{"formula": "Ge5C3", "sg": "P-43m", "xc": "MACE-MPA-0 (machine-learned potential)", "bulk modulus [GPa]": 178}
{"formula": "Hf2Ti2NbC2N3", "sg": "Imm2", "xc": "SevenNet-0 (machine-learned potential)", "bulk modulus [GPa]": 277}
{"formula": "ordered Mg0.5Zn0.5Si0.5Ge0.5O3", "sg": "R3", "xc": "rigid-ion Morse (force field)", "bulk modulus [GPa]": 193}
{"formula": "RuCuAl4", "sg": "I422", "xc": "PET-OMat-S (machine-learned potential)", "remark": "doubtful: the cell is unstable against strain in DFT", "bulk modulus [GPa]": 76}